- Na₆Te₅O [P31m, #157]: PBEsol (remark: doubtful) density of states within about 0.4 eV of the Fermi level 0.328 states/eV per atom